Computed values

Ba<sub>2</sub>Ca<sub>2</sub>P<sub>2</sub>O (I4/mmm)
functional: mBEEF
direction-averaged hole mass m<sub>h</sub> (harmonic mean): 0.405 mₑ

MgV4AlC2 (P-6m2)
functional: HSE06
E<sub>form</sub>: -0.49 eV/atom

chalcopyrite AuInTe<sub>2</sub>
functional: SOGGA
volume per atom: 32.2 A^3/atom

MgTiN<sub>2</sub> (R-3m), 4.5 GPa
functional: PBEsol
volume per atom: 9.5 A^3/atom

MoZn<sub>2</sub>Al (P4/mmm), +3% shear deformation between [100] and [001]
functional: r2SCAN+rVV10
electronic DOS in a window of about ±0.2 eV centered on the Fermi energy: 0.546 states/eV per atom
Fermi-surface average of v<sub>F</sub>: 3.816 10⁵ m/s
E(ε) − E(0): 4.545 meV per atom
shear stress component: 3.400 GPa

MoRu<sub>7</sub> (P-6m2)
functional: r²SCAN
volume per atom: 13.8 A^3/atom

TiSeTe (P-3m1), on the lattice of HfSeTe
functional: BEEF-vdW
theoretical bandgap energy: 0.00 eV

ordered Ag<sub>2</sub>SnSTe<sub>0.5</sub>Se<sub>1.5</sub> (P1)
functional: HISS
direction-averaged hole mass m<sub>h</sub> (harmonic mean): 1.119 mₑ
formation energy referenced to the Cmc21 phases of Ag<sub>2</sub>SnSSe<sub>2</sub> and Ag<sub>2</sub>SnSTe<sub>2</sub>: 2.418 meV per atom

ordered Hf<sub>0.5</sub>Zr<sub>0.5</sub>O<sub>2</sub> (I-4m2), 10 GPa
functional: MS-B86bl
volume per atom: 13.6 A^3/atom

ordered Hf<sub>0.5</sub>Zr<sub>0.5</sub>S<sub>2</sub> (P2/m)
functional: rVV10
volume per atom: 23.2 A^3/atom

Sc<sub>2</sub>Ni<sub>2</sub>Si (Immm)
functional: PET-OMat-S (machine-learned potential)
remark: without LO-TO splitting
top zone-centre optical mode: 379 cm-1

MgLu<sub>2</sub>IrO<sub>6</sub> (R-3)
functional: SevenNet-l3i5 (machine-learned potential)
remark: without LO-TO splitting
top zone-centre optical mode: 663 cm-1

RbAgCdTe<sub>2</sub> (I-4m2)
functional: PET-MAD-S 1.6+D3(BJ) (machine-learned potential)
min. optical phonon freq. at Γ (imag. as negative): 37.55 cm-1

Bi<sub>3</sub>Sb<sub>2</sub>Te (P-3m1)
functional: r²SCAN
electronic DOS in a window of about ±0.2 eV centered on the Fermi energy: 0.578 states/eV per atom

YPdP (P6<sub>3</sub>/mmc), +3% equibiaxial strain in (0001), other strain components zero
functional: HSE06
remark: without LO-TO splitting
top zone-centre optical mode: 251 cm-1

Sr<sub>2</sub>CaInN<sub>3</sub> (P4/mmm)
functional: HSE06
theoretical bandgap energy: 0.00 eV

ordered PbCdS<sub>0.5</sub>Se<sub>1.5</sub> (Pm), +2.4% shear deformation between [001] and [010]
functional: GLLB-SC
theoretical bandgap energy: 0.99 eV

Sr<sub>2</sub>TeH<sub>2</sub> (I4/mmm)
functional: PBEsol
remark: without LO-TO splitting
top zone-centre optical mode: 892 cm-1

TlPF<sub>6</sub> (R-3)
functional: r2SCAN+SOC
E<sub>form</sub>: -2.68 eV/atom

CaNi2B2 (C2/c)
functional: r²SCAN
average of the 18 shortest interatomic distances from the Ca site: 2.988 Å

CuInSn (R-3m)
functional: PET-OMat-S (machine-learned potential)
shear modulus (VRH average): 21.16 GPa
Hill-averaged Young's modulus: 56.35 GPa
structural energy difference relative to the F-43m form: 2.04 meV per atom
Poisson's ratio from the Hill-averaged bulk and shear moduli: 0.331
longitudinal sound velocity v<sub>l</sub> (polycrystalline): 3.367 km s⁻¹
transverse wave speed c<sub>T</sub> in a polycrystalline solid: 1.691 km s⁻¹

BaNi<sub>2</sub>As<sub>2</sub> (C2/m)
functional: OFR2
remark: doubtful: it includes the strain energy of another functional's geometry
E<sub>form</sub>: -0.73 eV/atom

Na<sub>2</sub>CuSbS<sub>4</sub> (I-42m)
functional: PBEsol
shear modulus (VRH average): 5.68 GPa
Hill-averaged Young's modulus: 16.27 GPa
stiffness matrix element C11: 47.40 GPa
stiffness matrix element C12: 39.86 GPa
stiffness matrix element C13: 29.91 GPa

ordered Mg<sub>0.5</sub>Cd<sub>0.25</sub>Zn<sub>0.25</sub>O (Cm)
functional: r²SCAN
volume per atom: 12.8 A^3/atom

Hf<sub>2</sub>SiO (P6<sub>3</sub>/mmc)
functional: r²SCAN
density: 11.49 g/cc
mean nearest-neighbour (NN) spacing: 2.423 Å
a-axis lattice constant: 3.029 Å
length of lattice vector c: 14.60 Å
average of the 6 shortest interatomic distances from the O site: 2.310 Å

Ag<sub>4</sub>Al (Immm)
functional: HSE12s
electronic DOS in a window of about ±0.2 eV centered on the Fermi energy: 0.210 states/eV per atom

TaAlB<sub>4</sub> (P6/mmm)
functional: HSE06
stiffness matrix element C33: 452.8 GPa
stiffness matrix element C44: 102.8 GPa
Poisson's ratio from the Hill-averaged bulk and shear moduli: 0.193
longitudinal sound velocity v<sub>l</sub> (polycrystalline): 7.843 km s⁻¹
transverse wave speed c<sub>T</sub> in a polycrystalline solid: 4.837 km s⁻¹
Debye temperature Θ<sub>D</sub> from the average sound velocity: 770.4 K

InAl3N3P (P3m1)
functional: SevenNet-l3i5 (machine-learned potential)
volume per atom: 13.8 A^3/atom

BaSWO<sub>6</sub> (P3)
functional: PBEsol
density: 5.374 g/cc
mean nearest-neighbour (NN) spacing: 1.766 Å
a-axis lattice constant: 5.392 Å
length of lattice vector c: 5.513 Å
average of the 3 shortest interatomic distances from the S site: 1.581 Å

EuBi2O4I (P4/mmm)
functional: PBEsol
E<sub>form</sub>: -1.83 eV/atom

Y2CuPt (Fm-3m)
functional: PET-OMAD-S (machine-learned potential)
volume per atom: 20.2 A^3/atom

LiLa<sub>2</sub>NbO<sub>6</sub> (P2<sub>1</sub>/c), +1% equibiaxial strain in (001)
functional: HSE06+BSE
remark: doubtful
ground-state direct-exciton binding energy: 0.896 eV
E<sub>opt</sub> (first bright exciton): 4.356 eV
n at 589 nm including e–h interaction: 2.240